Calculated properties

Compound & Space group & System & Functional & Calculated direct band gap [eV] & expt. \\
\hline
Lu7InO12 & Pm & - & HSE & 4.003 & - \\
R-Nb$_2$O$_5$ & C2/m & -1% strain applied along the [010] axis & HSE & 4.408 & unstrained Nb2O5 (orthorhombic, Pbam): band gap 3.5 eV \\